* α-cristobalite SiO2(101) with 4.9 single silanols per nm², then modified (OH replaced by Cl: 1.2 per nm²), recoil ejection of Si from the surface, kick along the outward normal to the Si atom, which has 4 Si-O bonds to the surface and lies 2.77 Å below the highest atom, 1.63 nm² cell at 0 K, one trajectory after a recoil of 30.48 eV: r2SCAN molecular dynamics potential energy gain after 35.39 fs 20.47 eV, potential energy gain after 42.57 fs 21.80 eV, potential energy gain after 53.07 fs 22.29 eV, potential energy gain after 63.57 fs 23.01 eV, potential energy gain after 75.57 fs 23.08 eV
* (112̄0)-oriented 4H-SiC with hydrogen surface termination outside the reaction site, band of the Si-H stretch of SiH bonded to three C (the higher in wavenumber of 2 such; 2 modes per cell) beside the reacting site before the step SiH4(g) → SiH3* + H* (at two bonded surface atoms (bare Si and bare C)), 1.1 nm² cell: r2SCAN+rVV10 intensity-weighted average harmonic wavenumber 2197 cm^-1, anharmonic wavenumber estimated from a Morse potential 2119 cm^-1, harmonic freq. (deuterated, H → D) 1580 cm^-1
* beta-Ga₂O₃, Ag dopant on a Ga site (Ag_Ga), charge 0, spin 1, on the Ga site with 6 O at a mean 2.00 Å, about Cs symmetry, nucleus: O with 2 Ga at 1.83 to 1.93 Å and 1 Ag at 2.11 Å, 2.11 Å from the atom with the most spin, mean of 2 alike: HSE06 Np↑ − Np↓ in the atom's PAW sphere 0.200 electrons
* S-substituted AlN (P63mc, N-site dopant fraction 6.25%, dopant concentration 3.0×10²¹ cm⁻³), periodic array of neutral dopants, at the undoped r2SCAN lattice, no spin-orbit coupling: r2SCAN (remark: not checked against measurements; the conduction band edge is ill-defined) shift upon doping of the lowest component of the split minority-spin CBM -0.364 eV, spectral weight of the lowest minority-spin CBM-derived level 58 %, doping-induced conduction-band-edge shift ΔEc for the second-lowest split component (minority spin) 0.648 eV, host CBM character of the second-lowest CBM-derived minority-spin level 31 %
* non-crystalline In–Ga–Zn oxide with [In]:[Ga]:[Zn] = 5:1:3, 13 non-hydroxyl O atoms (those within 4 Å of the defect) at interstitial H (charge -1; as a hydroxyl; nearest metals Zn at 2.6 Å, Zn at 2.6 Å, In at 2.6 Å, In at 2.6 Å and Ga at 2.7 Å): r2SCAN (remark: not checked against measurements; a learned potential made the glass; metals trap two of the electrons, and in HSE06 such forms are almost never as stable as charge +1; includes a lasting rearrangement of the glass; without the cell's charged background, about 0.2 eV higher per unit of positive charge) mean initial-state O 1s core-level shift (CLS) in binding energy vs. the same atoms without the defect -0.09 eV
* a rearranged form of amorphous Si3N4 with F and NH, after adsorbing 5.2 HF per nm², 1.16 nm² cell: r2SCAN+rVV10 (remark: a rebuilt layer, which a real surface needn't reach; one patch of a glass that a learned potential made) ⟨q_Bader⟩, added H, CN_N = 1 0.46 e, mean length of the H-N bonds formed by added H with N coordination number 1 1.027 Å
* non-crystalline In–Ga–Zn oxide with [In]:[Ga]:[Zn] = 2:1:2, O atom (bonded to 2 In and 1 Ga; 2.85 Å from the defect) at interstitial H (charge -1; as a hydroxyl; nearest metals Zn at 2.6 Å, In at 2.6 Å, In at 2.9 Å, In at 2.9 Å and In at 3.0 Å): r2SCAN (remark: not checked against measurements; a learned potential made the glass; it may ionize in a larger cell; metals trap two of the electrons, and in HSE06 such forms are almost never as stable as charge +1; without the cell's charged background, about 0.2 eV higher per unit of positive charge; with the core hole its sign may differ) O 1s XPS binding energy shift (initial-state approximation) referenced to the mean of all O sites in the defect-free film -0.71 eV, change in the atom's initial-state O 1s binding energy on introducing the defect -0.20 eV
* amorphous In-Zn-O with In:Zn = 5:1, H atom (neighbours In at 1.82 Å (which has 4 O), In at 1.97 Å (5 O); nearest O at 2.50 and 2.70 Å) at an O vacancy holding one H (charge -1; as H on metal; the missing O was bonded to 4 In; nearest metals In at 2.0 Å, In at 2.2 Å, In at 2.3 Å, In at 2.4 Å and Zn at 3.3 Å): LAK on r2SCAN geometries (remark: such values missed their lab check, which had only other elements; a learned potential made the glass; it may ionize in a larger cell; metals trap two of the electrons, and in HSE06 such forms are almost never as stable as charge +1) ²H NMR quadrupolar coupling parameter C_Q 0.062 MHz, η (EFG) 0.16
* GeSe₂ in non-crystalline form, one H2 molecule, at one cell's bottleneck, in a ring of 11 Ge and 11 Se atoms, centred 2.54 Å from the nearest atom of the undisturbed glass, closest contact H to Se 2.60 Å: r2SCAN on r2SCAN+rVV10 geometries (remark: not checked against measurements; a learned potential made the glass) percolation barrier for permeation through the glass, measured from the free gas 0.30 eV, diffusion activation energy ED (maximum along the most favourable pathway through the glass, measured from the most stable site) 0.32 eV
* wurtzite GaN (P63mc), Li on Ga's site next to O on N's site, charge -1: r2SCAN (remark: such values missed their lab check, which had only other elements) mean initial-state Ga 2p binding energy shift of 2 atoms at 2.4 Å from the defect centre, relative to the pristine crystal -0.03 eV, initial-state shift in Ga 2p core-electron binding energy (ΔCEBE) from its perfect-crystal value, for a single atom 2.5 Å from the defect center -0.02 eV, initial-state shift in Ga 2p core-electron binding energy (ΔCEBE) from its perfect-crystal value, for a single atom 3.3 Å from the defect center -0.63 eV, mean initial-state Ga 2p binding energy shift of 2 atoms at 3.8 Å from the defect centre, relative to the pristine crystal -0.65 eV, mean initial-state Ga 2p binding energy shift of 2 atoms at 4.0 Å from the defect centre, relative to the pristine crystal -0.66 eV
* the aqueous equilibrium [Pb(C6H4O2)(H2O)2] ⇌ [Pb(C6H4O2)(OH)]⁻ + H2O + H⁺, ligand, in any protonation state: catecholate: PBE0-D3(BJ)/SMD//B3LYP-D4 with 12 explicit outer waters (remark: the same calculation in ωB97M-V/SMD missed its lab check; the method's mean absolute error on like measurements is 2.2 log units) pKa (25 °C) 9.0
* AlN, Y-Zr pair (Y_Al–Zr_Al), charge -1, spin 1, about Cs symmetry, nucleus: Zr with 5 N at 2.10 to 2.79 Å, part of the defect and with the most spin: PBEsol on HSE06 geometries (remark: not checked against measurements; sensitive to the k-mesh) ⁹¹Zr nuclear quadrupole coupling constant (NQCC) -30.6 MHz
* Nb₄N₃ (I4/mmm), B bound to the N vacancy, the lowest of the inequivalent N sites, B next to 6 Nb, including the vacancy's formation, B taken from B2H6 with release of H2, removed N referred to the pure element: PBEsol on rescaled r2SCAN geometries (remark: not checked against measurements; a site further from the vacancy may bind it more) solution energy E_sol excluding zero-point energy 1.84 eV, dissolution energy with r2SCAN zero-point correction 1.53 eV
* BP (F-43m) with Si on 1.56% of the P sites (6.7×10²⁰ cm⁻³), periodic array of neutral dopants, at the undoped r2SCAN lattice, no spin-orbit coupling: TASK on r2SCAN geometries (remark: the same calculation in HSE06 missed its lab check) optical hole mass with EF shifted rigidly in the undoped host bands to give the same hole count 0.354 m_0, unscreened intraband plasma energy ħω_p of the dopant-free host with the Fermi level rigidly shifted to the same hole density 1.62 eV
* bare monoclinic-phase ZrO₂ (1̄11) substrate, F atom (bonded to C, and to Zr of the surface) of intact adsorbed CF4, coverage 0.75 per nm²: r2SCAN+rVV10 internuclear distance of the fluorine-carbon bond 1.34 Å, d(F–Zr_surf) 2.67 Å, height relative to the topmost heavy atom of the surface before adsorption 1.4 Å
* the gas-phase ligand exchange SnCl2 + SiH(CH3)3 → SnHCl + SiCl(CH3)3: transition-state theory with Eckart tunneling on PW6B95-D3(BJ)//ωB97X-D3(BJ) (remark: not checked against measurements) decadic logarithm of the reaction rate constant in cm³ per molecule per second at 100 °C in the high-pressure limit -23.3, decadic logarithm of the reaction rate constant in cm³ per molecule per second at 200 °C in the high-pressure limit -21.6, decadic logarithm of the reaction rate constant in cm³ per molecule per second at 300 °C in the high-pressure limit -20.4, decadic logarithm of the reaction rate constant in cm³ per molecule per second at 400 °C in the high-pressure limit -19.5